Computed values

β-Si3N4(0001) with 6.0 OH/nm² and 6.0 NH/nm², band of the Si-O stretch of O bonded to Hf and Si (one mode per cell) at the reacting site after the step O-H* + Hf(NMe2)4 → O-Hf(NMe2)3* + HNMe2, cell area 1.5 nm² by r2SCAN+rVV10 (remark: not checked against measurements; the product may have lower forms) -> IR intensity per cell from the dynamic dipole normal to the surface 160 km/mol
amorphous In-Ga oxide (In:Ga = 3:1), O atom (bonded to 3 In; 2.65 Å from the defect) at an O vacancy (charge +2; the missing O was bonded to 4 In; nearest metals In at 2.1 Å, In at 2.2 Å, In at 2.4 Å, In at 2.6 Å and In at 3.5 Å) by HSE06 on r2SCAN geometries (remark: such values missed their lab check; a learned potential made the glass; the structure isn't a minimum in HSE06) -> ¹⁷O C_Q 4.63 MHz
Ge(100)-(2×1) with every dimer capped by one OH and one H, the OH groups aligned on one side of the row, Mg atom (in C5H5Mg; bonded to 5 C, and to 2 O of the surface) of the adsorbed product of the step O-H* + MgCp2 → O-Mg(C5H5)* + CpH, surface coverage 0.78 nm⁻² by PBEsol ΔSCF on r2SCAN+rVV10 geometries (remark: not checked against measurements; the product may have lower forms) -> Mg 2p3/2 binding-energy shift from the gas-phase MgCp2 reference (Mg bonded to 10 C) -1.58 eV
polar orthorhombic (Pca21) Hf0.5Zr0.5O2 with Sc on 3.12% of the cation sites and P on 3.12% of the cation sites, stress-free, one quasi-random Hf15Zr15ScPO64 cell, uniform polarization reversal with the polar and spacer layers swapping roles by DFT-r2SCAN (remark: not checked against measurements; the band's highest image may be no saddle) -> energy barrier for polarization reversal 64.9 meV per formula unit
product complex of the gas-phase protolysis Sc(Me-amd)3 + HI → Sc(Me-amd)2I + HMe-amd, singlet; HMe-amd: N,N'-dimethylacetamidine, Me-amd: N,N'-dimethylacetamidinate by PW6B95-D3(BJ)//ωB97X-D3(BJ) (remark: not checked against measurements) -> H(298 K) − ΣH(free reactants, 298 K) -154.2 kJ mol⁻¹
near-interface Si dangling bond with two Si and one O back-bonds at SiO2 on Si-strained Si0.75Ge0.25(001), 0.7 Å into the Si0.75Ge0.25 from interface 2, total charge +1, reaction: Si-F → bare Si + F in a nearby bond by HISS (remark: one path at one site in one model; more than one step, with one saddle converged; not checked against measurements) -> back-reaction barrier, Eb,rev 1.50 eV
monoclinic Ga2O3, Tc substituting for Ga, charge +3, spin 1/2, on the Ga site with 4 O at a mean 1.84 Å, about Cs symmetry, nucleus: Tc with 4 O at 1.73 to 1.76 Å, part of the defect and with the most spin by DFT-HSE06 (remark: transition-metal guests' couplings missed their lab check; the orbital term is left out, and may be large) -> ⁹⁹Tc dipolar hyperfine constant b (A∥ = a + 2b) 113 MHz
Ruddlesden-Popper Sr4Ti3O10 with 1 La for Sr and 1 Sc for Ti in 2 formula units, lowest arrangement found, stress-free, space group P1, the ideal Ruddlesden-Popper cell's axes a ≤ b, single domain at 0 K and fixed strain by r2SCAN+rVV10 with PBEsol's Born charges and ε∞ (remark: this method missed its lab check; the Ruddlesden-Popper cell can't hold tilts that may lower it; the cell is polar, so this may be a frozen ferroelectric's response) -> secant permittivity along a between ±1 MV/cm 109, field-induced polarization along a at 1 MV/cm (stiffer sense) 9.26 μC/cm², energy storage density at 1 MV/cm along the a axis, in the stiffer sense 4.14 J/cm³, P(1 MV/cm) − P(0) along a in the softer sense 9.81 μC/cm², capacitive energy density at an a-axis electric field of 1 MV/cm with the softer polarity 4.48 J/cm³
inward B diffusion at Mo(100), 1.3 boron atoms nm⁻², surface to subsurface (depth ≤ 2.15 Å), most stable site in each region by RPBE on rescaled rev-vdW-DF2 geometries (remark: not checked against measurements; the saddle leads to a state with a displaced host atom) -> overall activation energy (no ZPE) 2.13 eV
Si-N bond-breaking reaction in wet etching of silicon nitride (modeled as a Si(NHSiH3)(NH2)2-NHSiH3 cluster) by aqueous OH⁻ with N(CH3)4⁺, 3 extra explicit H2O, [preassociated etchant] = 1 M, associative mechanism by PBE0-D3(BJ)/SMD//B3LYP-D4 (remark: this method missed its lab check; ωB97M-V's Si-N barriers are far below those from measured etch rates) -> Gibbs free energy barrier at 25 °C (largest rise from the reactants or any preceding minimum) 51.1 kJ mol⁻¹, lg(k/s⁻¹) per bond from Eyring theory at 25 °C and c(preassociated etchant) = 1 mol/L 3.8
thermal-mode ALD Co on Co(0001) (precursor: CoCl2, co-reactant: HCOOH), doses: 10 Pa for 2 s then 100 Pa for 10 s, with 5 s purges by a mean-field microkinetic model on r2SCAN+rVV10//rev-vdW-DF2 (worse than guessing on published processes) (remark: this model missed its lab check; growth may be false or begin too cold, as the functionals may put it too far downhill; self-limited growth, with solid Co3O4 favoured) -> net per-cycle Co growth at 400 °C 0.18 atoms/nm²
decomposition of chemisorbed or physisorbed PH2 to surface-bound PH and H on Co/Si-terminated CoSi2(110) by rev-vdW-DF2 (remark: this method missed its lab check) -> reaction barrier measured from the adsorbed reactant 0.37 eV
atomic F adsorbed on Ru/Si-terminated CsCl-type RuSi(110) precovered with 15.4 F per nm², surface cell area 0.97 nm² by optB88-vdW//rev-vdW-DF2 (remark: the same calculation in rev-vdW-DF2 missed its lab check on clean surfaces; the surface itself rearranges; the layer rearranges into a lower form than its reference; an adsorbed state may be short-lived; the layer has a lower arrangement that the search missed; the search may have missed a lower arrangement of the layer; may include a further rebuilding of the surface; the layer is metastable) -> E_ads (negative if bound) -3.98 eV
Ge–O bond cleavage by HF in the germanium silicate cluster model GeF3-OSi(OH)3 in aqueous solution, microsolvated by 3 extra waters, 1 mol/L etchant, associative route by PBE0-D3(BJ)/SMD//B3LYP-D4 (remark: this method missed its lab check) -> ΔG of the product complex vs. separated reactants (25 °C) -41.1 kJ mol⁻¹
the reactant complex of the gas-phase ligand exchange GaH(CH3)2 + BH3 → GaH2(CH3) + BH2CH3, singlet by PW6B95-D3(BJ)//ωB97X-D3(BJ) (remark: not checked against measurements) -> H(298 K) − ΣH(free reactants, 298 K) -155.1 kJ mol⁻¹
Al2O3/Si(001) stack, O vacancy with added 2 H (charge +2; 1.0 Å into the amorphous Al2O3 from the interface; nearest its centre are H at 1.3 Å, O at 1.4 Å and O at 1.8 Å) in a stack by PBEsol on HSE06 geometries (remark: atoms' shifts narrowly missed their lab check; one small model of the interface; includes a wider rearrangement of the stack; the passivant doesn't stay bonded at the defect) -> defect-induced O 1s BE shift in the initial-state approximation (one atom, 1.4 Å from the defect center) 2.71 eV, defect-induced O 1s BE shift in the initial-state approximation (one atom, 1.8 Å from the defect center) 0.95 eV, defect-induced Al 2p BE shift in the initial-state approximation (one atom, 1.9 Å from the defect center) 0.88 eV, defect-induced Al 2p BE shift in the initial-state approximation (one atom, 2.5 Å from the defect center) 0.40 eV, defect-induced Si 2p BE shift in the initial-state approximation (one atom, 2.8 Å from the defect center) 0.59 eV, defect-induced O 1s BE shift in the initial-state approximation (one atom, 2.9 Å from the defect center) 1.36 eV
fluorinated alpha-Al2O3(0001), 15.3 F/nm², reaction Al(CH3COO)* + F* + CH3COOH(g) → Al(CH3COO)2* + HF(g) at a top Al atom (originally bonded to 3 O and 3 F), 1.37 nm² surface cell by rev-vdW-DF2//r2SCAN+rVV10 (remark: not checked against measurements) -> reaction energy of the ligand's uptake 0.64 eV
otherwise hydrogen-covered (0001) surface of AlN in its (2 × 2) reconstruction with nitrogen adatoms, reaction C2H5* + H* → C2H6(g) (recombinative desorption) at an adatom and the nearest rest atom (N-C2H5 and Al-H), 1.00 nm² surface cell by r2SCAN+rVV10 (remark: this method missed its lab check on barriers; a lower path may exist) -> barrier height 3.81 eV, barrier for the back reaction of the adsorbed products 2.38 eV
hydroxylated rutile SnO2(110), with 4.7 terminal OH and 4.7 bridging OH per nm², reaction O-H* + O-Sn(OH)3* → (O)2Sn(OH)2* + H2O (condensation; following O-H* + SnCl4 → O-SnCl3* + HCl and then O-SnCl3* + H2O → O-SnCl2(OH)* + HCl and then O-SnCl2(OH)* + H2O → O-SnCl(OH)2* + HCl and then O-SnCl(OH)2* + H2O → O-Sn(OH)3* + HCl; the grafted Sn is bonded to one O and one OH of the surface), 1.29 nm² cell by rev-vdW-DF2//r2SCAN+rVV10 (remark: not checked against measurements; sensitive to the slab's thickness) -> reaction energy with products at infinite separation 1.06 eV, energy of reaction to the separated products, best of the sites examined 0.79 eV, E_rxn, adsorbed final state, no desorption 0.00 eV, E_des (product) 1.06 eV
(2×1)-reconstructed Si(100) surface with each dimer atom capped by a single H, band of the bend of SiH bonded to three Si (2 modes per cell) at the reacting site after the step Si-H* + MoO2Cl2 → Si-MoO2Cl* + HCl, cell area 1.2 nm² by DFT-PBEsol (remark: not checked against measurements; another conformer than in r2SCAN+rVV10; the product may have lower forms) -> IR intensity per cell from the dynamic dipole normal to the surface 0.2 km/mol
clean TiN(100) after substituting O for N at 8.4 nm⁻², recoil ejection of TiO from the surface, single trajectory, E_recoil = 10.32 eV, TiO with its bridging ligands kicked collectively along the outward normal, 2 Ti–N + 2 Ti–O + 4 O–Ti bonds to the surface, Ti depth 0.36 Å below the top atom, cell area 0.71 nm², 0 K by r2SCAN molecular dynamics -> potential energy change ΔV at 9.54 fs along the trajectory 1.20 eV, potential energy change ΔV at 20.12 fs along the trajectory 2.80 eV, potential energy change ΔV at 31.69 fs along the trajectory 4.14 eV, potential energy change ΔV at 44.69 fs along the trajectory 5.48 eV, potential energy change ΔV at 62.43 fs along the trajectory 6.83 eV, potential energy change ΔV at 82.05 fs along the trajectory 7.77 eV
H2* dissociation to 2 H* on RhAl(110) (Al/Rh termination, 3.0 N(CH3)2/nm² precoverage), surface cell area 1.01 nm² by rev-vdW-DF2 (remark: not checked against measurements; it may split as it lands) -> ΔE of reaction with adsorbates at infinite separation -0.68 eV
TiO2(001) (anatase, hydroxylated, terminal OH at 4.7 nm⁻²), surface O atom (bonded to Ti; accepting an H bond from N, accepting 2 H bonds from O; 0.2 Å below the adsorbate-free surface's top heavy atom) beside reacted SiMe3(NEt2) (turned into C7H20NSi (with H from the slab, with no bond to the surface)), surface coverage 0.78 nm⁻² by PBEsol ΔSCF on r2SCAN+rVV10 geometries (remark: its lab check passed, but had no case like this; the real surface's full reconstruction is left out; other products may be lower) -> O 1s core-level binding energy (CLBE, from the surface's pre-adsorption vacuum level, aligned to one measured peak) 535.42 eV, O 1s core-level shift with respect to the substrate line -0.27 eV
distorted, bare (100) slab of cubic TaN, W atom (bonded to 5 Cl, and to N and 2 Ta of the surface) of intact adsorbed WCl5, surface coverage 0.65 nm⁻² by RPBE ΔSCF on r2SCAN+rVV10 geometries (remark: its lab check passed, but had no case like this; the thin slab distorts; the surface is metastable, as it has a lower form; the slab is probably too thin, so it may be 0.4 eV off; its calibration, in a metal, may not carry over; less sure for a transition metal in a compound) -> W 4f7/2 BE (vs. EF, one-point calibration to experiment) 31.97 eV
ZnSe (F-43m), in tension along [110], other stresses relaxed by DFT-r2SCAN (remark: this method missed its lab check) -> ideal tensile strength σ_ideal at the first Cauchy stress maximum 9.80 GPa, theoretical strength as a fraction of the modulus of elasticity E 0.120
Al substituting for Ni at the coincidence interface of Si-terminated NiSi2(111) with O-terminated α-quartz SiO2(0001), substituting for Ni 2.3 Å from the interface plane, one solute atom per 0.88 nm², matched at 7:4 surface cells, rotated by 19.1°, SiO2 strained by 2.4% and 2.4% by DFT-r2SCAN (remark: not checked against measurements; an idealized interface, with no sites tried inside the SiO2; the partner has distorted) -> segregation energy relative to a substitutional site in bulk NiSi2 (negative = favorable segregation) -0.66 eV
O_i in the interfacial region of HfO2 on Si(001), 0.6 Å into the Si from interface 2, the lower (001) face of Si against HfO2, bonded to 2 Si at charge 0, bonded to 1 Hf + 1 Si at charge -2 by DFT-HSE06 (remark: one site in one model; one charge is only metastable; its rebonding leaves an atom further out short of a bond; its depth differs with its charge; this method missed its lab check) -> thermodynamic transition level ε(0/-2) relative to the Si valence band maximum 1.42 eV, (0/-2) charge transition level below the CBM of Si -0.29 eV, 0/-2 trap level above the valence band edge of amorphous HfO2 4.28 eV, trap depth below the conduction band of amorphous HfO2, 0/-2 transition 1.27 eV
amorphous GeS2 network, reaction S-S + HBr → S-Br + H-S of one molecule with one S-S bond, at a representative 2.06 Å bond whose attacked S binds 1 S and 1 Ge and whose leaving S binds 1 S and 1 Ge at 102° to the bond by r2SCAN+rVV10 (remark: a learned potential made the glass) -> ZPE correction to the energy of the unreacted molecule next to the bond (relative to the free gas and bare glass) 0.02 eV, zero-point energy correction to the reaction energy (relative to the free gas and the empty glass) 0.06 eV
amorphous In-Zn oxide (In:Zn = 1:5), Zn atom (bonded to 4 O; 1.67 Å from the defect) at an O vacancy (charge 0; the missing O was bonded to 1 In and 3 Zn; nearest metals Zn at 1.7 Å, Zn at 1.9 Å, Zn at 2.0 Å, In at 2.6 Å and Zn at 3.1 Å) by DFT-r2SCAN (remark: such values missed their lab check; a learned potential made the glass; it may ionize in a larger cell) -> C_Q (e²qQ/h) of ⁶⁷Zn 19.5 MHz, electric field gradient asymmetry parameter 0.77
first transition state in the aqueous acid hydrolysis of the Si-O bond of Si(OH)F2-OSiH3 (a cluster model of SiO2) with H3O⁺, no further explicit waters, etchant at 1 mol/L, associative path; at this point: Si-O forms and H transfer by ωB97M-V/SMD//B3LYP-D4 -> Wiberg bond index of the Si–O bond to the leaving group 0.55, q_IAO(central Si) 2.07 e, leaving O atom charge (IAO) -0.81 e, Si-O Wiberg bond order (forming bond) 0.17
HfZrO4 (Pc), substitutional Sr impurity at the Hf site (Sr_Hf), overall spin moment 2 μB when the defect charge is +2, 1 μB when it is +1 by DD-r2SCAN (remark: the same atoms are lower as another defect; from an extrapolated curve; such barriers missed their lab check, and real ones can be far lower) -> classical electron trapping barrier from configuration-coordinate potential energy curves, defect charge +2 before capture 2.38 eV
near-interface N_O in an a-HfO2/a-In3GaZn2O8 stack, distance to interface 1 = 2.6 Å, in a-In3GaZn2O8, nearest neighbors 3 × In, 1 × Zn by DFT-HSE06 (remark: one site in one model; a metastable level; the glass itself may hold the carrier; includes a wider rearrangement of the stack; this method missed its lab check) -> +2/+1 trap level above the valence band edge of amorphous In3GaZn2O8 1.54 eV, trap depth below the conduction band of amorphous In3GaZn2O8, +2/+1 transition 0.72 eV, +2/+1 trap level above the valence band edge of amorphous HfO2 1.85 eV, trap depth below the conduction band of amorphous HfO2, +2/+1 transition 3.70 eV, +1/0 trap level above the valence band edge of amorphous In3GaZn2O8 1.83 eV, trap depth below the conduction band of amorphous In3GaZn2O8, +1/0 transition 0.43 eV